First-principles data

Q: What does rigid-ion Morse (force field) give for GeMg₂O₆Si in Cm?
A: The ω_max(Γ) of the simulation cell is 944.9 cm⁻¹.

Task: estimate the SevenNet-l3i5 (machine-learned potential) result for Cl₃Eu₂F in Pn3̄m.
Answer: ω_max(Γ) of the simulation cell 229.8 cm⁻¹

Q: What does DFT-r2SCAN give for a 2D sheet of Ga₆S₃Se₂Te?
A: The ω_max(Γ) of the simulation cell is 339.8 cm⁻¹.

Q: What does DFT-PBE give for Hg₂SSe₂TeZn₂ in R3m?
A: The ω_max(Γ) of the simulation cell is 253.5 cm⁻¹.

Q: What does DFT (LDA) give for ZnCdGe2P4 in I-4?
A: The ω_max(Γ) of the simulation cell is 391.9 cm⁻¹ and the ΔH_mix relative to CdGeP₂ (I4̄2d) and ZnGeP₂ (I4̄2d) is 10.90 meV per atom.

Task: estimate the DFT-PBE result for AlGaO₃ in R3c.
Answer: ω_max(Γ) of the simulation cell 683.8 cm⁻¹

Task: estimate the SevenNet-0+D3(BJ) (machine-learned potential) result for TaNbAs2O10 in Pmc21.
Answer: ω_max(Γ) of the simulation cell 1048 cm⁻¹ and ΔH_mix relative to TaAsO₅ (Pnma) and NbAsO₅ (Pnma) 0.040 meV per atom

Q: What does PET-OMat-S (machine-learned potential) give for Hf2ZrW2N5 in Imm2?
A: The ω_max(Γ) of the simulation cell is 621.1 cm⁻¹.

Q: What does DFT-PBE give for diamond-cubic germanium in Fd3̄m (remark: doubtful)?
A: The ω_max(Γ) of the simulation cell is 250.5 cm⁻¹.

Q: What does DFT-PBE give for CdSc₂Se₄ in P4̄2m?
A: The ω_max(Γ) of the simulation cell is 274.1 cm⁻¹.

Q: What does DFT-PBE give for Al₂AsSb in P4̄m2?
A: The ω_max(Γ) of the simulation cell is 359.9 cm⁻¹.

Task: estimate the DFT-r2SCAN result for zirconium(IV) silicate (ZrSiO₄) in P2.
Answer: ω_max(Γ) of the simulation cell 1088 cm⁻¹

Task: estimate the SevenNet-0+D3(BJ) (machine-learned potential) result for Sb2SeSI2 in Pmn21.
Answer: ω_max(Γ) of the simulation cell 251.8 cm⁻¹

Q: What does MACE-MPA-0 (machine-learned potential) give for Al₂CoNi₄Si₃ in Amm2?
A: The ω_max(Γ) of the simulation cell is 360.6 cm⁻¹ and the ΔH_mix relative to CoNi₄Al₅ (Cmmm) and CoNi₄Si₅ (Cmmm) is -46.12 meV per atom.

Q: What does PET-OMAD-S (machine-learned potential) give for LiAg3 in Fm-3m?
A: The ω_max(Γ) of the simulation cell is 321.4 cm⁻¹.

Q: What does PBE+D4 give for rock-salt ZnO in Fm-3m?
A: The ω_max(Γ) of the simulation cell is 488.1 cm⁻¹.

Task: estimate the DFT-PBEsol result for AlAsGaP in P3m1.
Answer: ω_max(Γ) of the simulation cell 417.2 cm⁻¹

Task: estimate the DFT-PBE result for a 2D sheet of Ga₆S₅Se.
Answer: ω_max(Γ) of the simulation cell 349.6 cm⁻¹

Q: What does DFT-r2SCAN give for C₄SiSn₃ in P4̄3m?
A: The ω_max(Γ) of the simulation cell is 699.4 cm⁻¹, the VRH Poisson's ratio is 0.219, the empirically predicted hardness H_V is 16.43 GPa, the polycrystalline longitudinal sound velocity is 6.970 km s⁻¹, the polycrystalline shear wave velocity is 4.183 km s⁻¹ and the Θ_D (elastic) is 565.9 K.

Q: What does DFT-PBEsol give for Br₂CdCsI in P4/mmm?
A: The ω_max(Γ) of the simulation cell is 161.2 cm⁻¹.

Task: estimate the PBE+D3(BJ) result for elemental selenium (Se) in C2.
Answer: ω_max(Γ) of the simulation cell 220.0 cm⁻¹

Q: What does PBE+D4 give for Al₃AsGaPSb₂ in Pm (remark: doubtful: the pseudopotential, basis or grid may have caused an error)?
A: The ω_max(Γ) of the simulation cell is 408.9 cm⁻¹.

Q: What does MACE-MPA-0 (machine-learned potential) give for Al₂InO₆Y in R32?
A: The ω_max(Γ) of the simulation cell is 708.3 cm⁻¹.

Task: estimate the DFT-PBE result for LiMoNaO₆Zr in R3.
Answer: ω_max(Γ) of the simulation cell 847.6 cm⁻¹ and ΔH_mix relative to Li₂ZrMoO₆ (R3) and Na₂ZrMoO₆ (R3) 14.28 meV per atom